Simulation summary

crystal	symmetry	functional	remark	result
Ca₃Bi in contact with a-HfO₂	-	r2SCAN	a learned potential made the glass; this method failed a lab check: effective work function on HfO₂	effective work function 3.26 eV
cubic TiN (100)/cubic Nb₃Sn (110) interface	-	r²SCAN+rVV10	-	ideal work of separation (W_sep) 3.02 J m-2; shortest film–substrate distance 2.08 Å; contact potential difference -0.837 eV
I-42d ZnGeP2(100) on F-43m GaP(100), fit 2	-	r²SCAN+rVV10 with HSE06 band edges	-	VBO (ZnGeP₂ − GaP) 0.103 eV; CBO (ZnGeP₂ − GaP) -0.242 eV
cubic Cu (110)/cubic BaZrO₃ (100) interface, fit 3	-	r²SCAN+rVV10	-	shortest film–substrate distance 2.02 Å; interfacial dipole energy 1.55 eV
hexagonal WC (101̄0)/cubic FeCo (110) interface	-	r²SCAN+rVV10	-	ideal work of separation (W_sep) 4.97 J m-2; shortest film–substrate distance 1.88 Å; contact potential difference 0.387 eV
TiWC2	P63/mmc	r2SCAN	-	bulk modulus 333 GPa
tetragonal MoSi₂ (101)/hexagonal AlN (0001)A interface, fit 2	-	r²SCAN+rVV10	this method failed a lab check: work of separation	ideal work of separation (W_sep) 3.02 J m-2
rhombohedral RbYS₂ (101̄4)/cubic Cu₂O (110) heterojunction	-	r²SCAN+rVV10 with HSE06 band edges	-	VBO (RbYS₂ − Cu₂O) -1.10 eV; CBO (RbYS₂ − Cu₂O) 0.164 eV
orthorhombic Y₃Ge₄ (001)/cubic AlP (110) contact	-	r²SCAN+rVV10 with HSE06 band edges	this method failed a lab check: a barrier's change between two metals on one substrate	n-SBH 0.398 eV; p-SBH 1.87 eV
monoclinic Pt₅Se₄ (001)/orthorhombic PtGe₂ (101) interface	-	r²SCAN+rVV10	-	shortest film–substrate distance 2.49 Å
hexagonal Zr (101̄0)/orthorhombic PtSi (101) interface	-	r²SCAN+rVV10	-	ideal work of separation (W_sep) 4.23 J m-2; shortest film–substrate distance 2.63 Å; contact potential difference -1.31 eV
P4/mmm Ba2Nb5O9(001) on F-43m BAs(100)	-	r²SCAN+rVV10	this method failed a lab check: work of separation	ideal work of separation (W_sep) 1.04 J m-2
InGaAs (In content 75%)/In₀.₁₂₅Al₀.₈₇₅As₀.₆₈₇₅Sb₀.₃₁₂₅ heterojunction on a (001) AlAs₀.₂₅Sb₀.₇₅ substrate	-	HSE06 + SOC	-	CBO (In₀.₁₂₅Al₀.₈₇₅As₀.₆₈₇₅Sb₀.₃₁₂₅ − In₀.₇₅Ga₀.₂₅As) 1.04 eV; VBO (In₀.₇₅Ga₀.₂₅As − In₀.₁₂₅Al₀.₈₇₅As₀.₆₈₇₅Sb₀.₃₁₂₅) 0.0339 eV; computed bandgap of In₀.₇₅Ga₀.₂₅As 0.319 eV; computed bandgap of In₀.₁₂₅Al₀.₈₇₅As₀.₆₈₇₅Sb₀.₃₁₂₅ 1.39 eV
hexagonal Nb₃Se₄ (112̄0)/hexagonal InGaO₃ (0001) interface	-	r²SCAN+rVV10	-	shortest film–substrate distance 1.82 Å; interfacial dipole energy -0.106 eV
tetragonal Ni₂B (101)/trigonal CaZn₂As₂ (101̄1) interface	-	r²SCAN+rVV10	-	shortest film–substrate distance 2.31 Å; interfacial dipole energy 1.05 eV
tetragonal Bi₂MgO₆ (101)/rhombohedral Ga₂O₃ (011̄2) heterojunction, fit 2	-	r²SCAN+rVV10 with HSE06 band edges	-	VBO (Bi₂MgO₆ − Ga₂O₃) -0.00444 eV; CBO (Bi₂MgO₆ − Ga₂O₃) -3.57 eV
YSr₂Tl₃O₈	Pmc2₁	r2SCAN	-	magnetization M 0.00 μB/atom
TaCoSi	Pnma	PBEsol	-	shear modulus of elasticity 144 GPa; modulus of elasticity 362 GPa
hexagonal WS₂ (0001)/rhombohedral Y₆WO₁₂ (112̄0) heterojunction	-	r²SCAN+rVV10 with HSE06 band edges	-	VBO (WS₂ − Y₆WO₁₂) 0.0647 eV; CBO (WS₂ − Y₆WO₁₂) -2.85 eV
Hf₄C₃N	R3̄m	r2SCAN	-	ΔEf -1.34 eV/atom
cubic BaO (100)/monoclinic LaTaO₄ (100) heterojunction	-	r²SCAN+rVV10 with HSE06 band edges	-	VBO (BaO − LaTaO₄) 1.59 eV; CBO (BaO − LaTaO₄) -0.182 eV
Zr₂Te	P6̄2m	r2SCAN	the magnetic order is undecided	largest atomic magnetic moment 0.15 μ_B; saturation magnetic polarisation Js 0.06 T; absolute value of the spin polarization at EF 17 %; FM stabilisation energy against the most favourable competing order 4 meV per magnetic atom
BL CuBiP₂Se₆ (SG #148)	-	r²SCAN+rVV10	-	normal traction–separation stiffness 44.4 GPa/nm; interfacial shear stiffness 14.2 GPa/nm; van der Waals gap (nucleus to nucleus) 3.21 Å
Im-3m Na(110) on Fm-3m Ar(110)	-	r²SCAN+rVV10	this method failed a lab check: work of separation	ideal work of separation (W_sep) 0.0516 J m-2